First-principles data

crystal	symmetry	case	functional	remark	result
La2 Mn2 O3 S2	I4/mmm	same cell size and shape as La2Fe2O3S2	r2SCAN	-	maximum site-projected spin moment 4.137 Bohr magnetons
AuNi2In	I-4m2	-	r2SCAN	without LO-TO splitting	highest optical phonon frequency at Γ 202 1/cm
TiAg2Al	Fm-3m	-	PBEsol	-	lowest Γ-point phonon frequency excluding acoustic modes (imaginary reported as negative) 114.0 1/cm
Ga4Te3Se	P3m1	at 4.5 GPa	r²SCAN+D3(BJ)	-	cell volume per atom 25.8 Å³ per atom